- α-cristobalite SiO2(101) surface with a single-silanol density of 4.9 nm⁻², reaction O-AlEt2* + OH → O-AlEt(OH)* + Et (ligand's substitution by a radical; following O-H* + AlEt3 → O-AlEt2* + C2H6; the grafted Al is bonded to one O and one OH of the surface), slab model with a 1.63 nm² lateral cell: ωB97M-V//r2SCAN+rVV10 (remark: not checked against measurements; the surface has already gained unpaired spins) activation energy from the adsorbed state -0.03 eV
- Si0.5Ge0.5(100)-2×1 with one Cl saturating the dangling bond of each dimer atom, etch step (*GeCl)(*Si)2SiCl + HCl(g) → (*GeCl)(*Si)SiCl2 + *SiH (HCl breaking the Si-Si back bond), Si site with initial bond lengths Si–Cl 2.05 Å, Si–Si 2.34 and 2.36 Å, Si–Ge 2.47 Å, cleavage of the 2.36 Å bond, 1.22 nm² surface cell: HSE06-D3(BJ)//r2SCAN+rVV10 (remark: r2SCAN+rVV10 missed its lab check on barriers; one random arrangement of the alloy) activation energy from the adsorbed state 1.71 eV, transition-state energy relative to the separated reactants 1.54 eV, E_a,rev 1.53 eV, E_a,overall (largest value of later-state energy minus earlier-state energy) 1.71 eV
- Si(110) with a monolayer of H (one on each outermost Si atom), etch step (*Si)(*SiH)2SiH → the surface without it + SiH2(g) (SiH2 leaving, with its neighbour's H), simulation box with 1.25 nm² in-plane area: rev-vdW-DF2//r2SCAN+rVV10 (remark: r2SCAN+rVV10 missed its lab check on barriers; a spin crossing wasn't calculated; a structure isn't fully relaxed; for the first to leave a perfect terrace; the products lie above the transition state; the saddle covers only part of the step) activation energy 2.87 eV
- β-Si3N4(0001) (NH2: 6.0 nm⁻², NH: 6.0 nm⁻²), etch step (*N)2(*NH)Sn(NH2) + HCl(g) → (*N)2(*NH)SnCl + NH3(g) (HCl replacing NH2; Sn in place of the reacting Si atom), simulation box with 1.50 nm² in-plane area: rev-vdW-DF2//r2SCAN+rVV10 (remark: r2SCAN+rVV10 missed its lab check on barriers; a higher saddle may lie on the way; the saddle covers only a later part of the step) forward barrier from the starting geometry of the path 0.17 eV, transition-state energy relative to the separated reactants -0.86 eV
- (100) germanium with a 2×1 dimer reconstruction and every dimer atom singly Br-terminated, etch step H(g) → H (on the site's neighbour Ge), with the surface's Ge-Ge parted (the first reaction of H• near the Ge-Ge back bond of (*Ge)2(*GeBr)GeBr), simulation box with 1.28 nm² in-plane area: HSE06-D3(BJ)//r2SCAN+rVV10 with a ωB97M-V cluster correction (remark: r2SCAN+rVV10 missed its lab check on barriers; a lower path may exist; another bond may react more easily; semilocal DFT tends to lower or remove radicals' barriers; the saddle may be that of another motion) activation energy from the adsorbed state 0.07 eV, transition-state energy relative to the separated reactants 0.04 eV, E_a,rev 1.09 eV, E_a,overall (largest value of later-state energy minus earlier-state energy) 0.07 eV
- fluorinated α-Al2O3(0001), with 15.3 F per nm², ligand transfer F* + BI3 → I* + BFI2, which hands I to a top Al atom (originally bonded to 3 O and 3 F), 1.37 nm² cell: HSE06-D3(BJ)//r2SCAN+rVV10 (remark: r2SCAN+rVV10 missed its lab check on barriers; a surface atom is also pulled from its site) activation energy from the adsorbed state 2.87 eV, transition-state energy relative to the separated reactants 2.23 eV, barrier for the reverse step, starting from the adsorbed products 0.78 eV, effective barrier including desorption, defined as the largest rise from any state to a later state 2.87 eV
- Si2N2O (amorphous, surface groups per nm²: 1.7 NH2, 3.4 OH, 3.4 NH), etch step (*O)2Si(OH)2 + H2O(g) + H2O(g) → (*O)Si(OH)3 + *OH + H2O(g) (H2O breaking the Si-O back bond, with a second H2O as the proton's relay; once the site has reacted with 1 H2O), Si center with Si-O distances of 1.61, 1.62, 1.64 and 1.65 Å before reaction, 1.65 Å bond cleaved, 1.18 nm² simulation cell: rev-vdW-DF2//r2SCAN+rVV10 (remark: r2SCAN+rVV10 missed its lab check on barriers; a higher saddle may lie on the way; its edge-sharing tetrahedra may be unusually reactive; one patch of a glass that a learned potential made; one site of one small amorphous model; the reference surface relaxed to a lower form; the surface is metastable, as it has a lower form) activation energy from the adsorbed state 1.36 eV, transition-state energy relative to the separated reactants -0.03 eV, ΔE‡_rev (adsorbed products → TS) 1.15 eV
- hydroxylated bixbyite In2O3(111), with 3.4 bridging OH per nm², reaction OH* + AcOH → OAc* + H2O (surface group's replacement), 1.78 nm² cell: r2SCAN+rVV10 (remark: not checked against measurements; no saddle was found; the barrier from the intact adsorbed state is unknown; the product isn't quite the equation's) forward barrier from the beginning of the reaction path 0.00 eV, energetic span of the reaction path, desorption included (largest rise from any state to a later one) 0.81 eV